First-principles data

non-crystalline SiO2 with 4.1 surface OH groups per square nanometer, reaction [C2F3O2]* + Ru(tmm)(CO)3 → [C2F3O2]Ru(tmm)(CO)2* + CO (Ru(tmm)(CO)3 = tricarbonyl(trimethylenemethane)ruthenium) at a full inhibitor layer of CF3COOH (bound by CF3COOH + OH* → C2O2F3* + H2O; 3.4 per nm²), A = 1.45 nm², P = 10 Pa | transition-state theory on rev-vdW-DF2//r2SCAN+rVV10 (remark: not checked against measurements; an unconfirmed saddle; one patch of a glass that a learned potential made; the slab has a lower form; with estimated vibrations) | log10 of the net rate per site in s⁻¹, ignoring competing reactions (150 °C) -18.6 | log10 of the net rate per site in s⁻¹, ignoring competing reactions (250 °C) -15.4 | log10 of the net rate per site in s⁻¹, ignoring competing reactions (350 °C) -13.2